Calculated properties

Al4Te3S3 [Cm, #8] by DFT-HSE06 → mean distance from S to its 2 nearest neighbours 2.303 Å, mean distance from Te to its 2 nearest neighbours 2.587 Å
P4Se3S3 [P21, #4] by HSE06+D3 → mean distance from S to its 2 nearest neighbours 2.120 Å, mean distance from Se to its 2 nearest neighbours 2.273 Å
Si2SSe3 [C2/m, #12] by HSE06+D3 → mean distance from S to its 2 nearest neighbours 2.134 Å
SnGe2SiSeS7 [P1, #1] by DFT-HSE06 → mean distance from S to its 2 nearest neighbours 2.259 Å
SnGeTe2S2 [C2] by DFT-PBEsol → mean distance from S to its 2 nearest neighbours 2.350 Å, mean distance from Te to its 2 nearest neighbours 2.665 Å
Al2Rb2Se3S [Pm, #6] by DFT-HSE06 → mean distance from S to its 2 nearest neighbours 2.251 Å, mean distance from Se to its 2 nearest neighbours 2.387 Å
Sb3SeS2 [P1] by rev-vdW-DF2 → mean distance from S to its 2 nearest neighbours 2.576 Å
Ba2Sn2S3O3 [Fmmm] by DFT-r2SCAN → mean distance from S to its 2 nearest neighbours 2.553 Å